Simulation summary

Within HSE06 hybrid DFT, aragonite-type LaBO3 is found to have a formation energy per atom of -3.2 eV atom⁻¹.
Within DFT (PBE), DyIr2B in P6222 is found to have a formation energy per atom of -0.7 eV atom⁻¹.
CuCdCl4·4H2O in #2 was studied in r2SCAN+rVV10, where its formation energy per atom equals -1.1 eV atom⁻¹.
Heusler GdPd2Bi was studied in r2SCAN meta-GGA, where its formation energy per atom equals -0.7 eV atom⁻¹.
CuNiF6 in #2 was studied in HSE06 hybrid DFT, where its formation energy per atom equals -1.7 eV atom⁻¹.
Within DFT (PBE), FeCo2B in #82 is found to have a formation energy per atom of -0.2 eV atom⁻¹.
Within r2SCAN+rVV10, Co2S7 in P21/m is found to have a formation energy per atom of -0.3 eV atom⁻¹.
LaTa2O5N in P4/mmm was studied in r2SCAN meta-GGA, where its formation energy per atom equals -3.0 eV atom⁻¹.